Pd1 Sr2 (space group Pnma), DFT-r2SCAN optimised structure, b0 < a0 < c0 | r2SCAN + SOC + Boltzmann transport with a constant mean free path (remark: the same calculation in r2SCAN missed its lab check) | ordinary Hall effect (OHE) coefficient in a weak a-axis magnetic field at 295 K (negative for electrons): -3.40 ×10⁻¹⁰ m³/C | initial slope dρ_H/dB of the ordinary Hall resistivity for B ∥ b at 295 K (negative if electron-like): -4.93 ×10⁻¹⁰ m³/C | ordinary Hall resistivity per unit field ρH/B at 295 K for weak B along c (negative for electron-like conduction): -21.3 ×10⁻¹⁰ m³/C | ordinary Hall effect (OHE) coefficient averaged over orientations at 295 K (weak field, negative for electrons): -9.88 ×10⁻¹⁰ m³/C
otherwise H-passivated Si(110) surface, reaction SnH3* → SnH* + H2(g) (elimination from an adsorbed fragment; the group's H leaves with one of its own H atoms) at two bonded surface atoms (Ge-SnH3 and Ge-H), 1.25 nm² simulation cell | rev-vdW-DF2//r2SCAN+rVV10 (remark: not checked against measurements; a higher saddle may lie on the way; the surface rearranged as it relaxed) | energy barrier: 1.19 eV | reverse barrier from the adsorbed products: 0.93 eV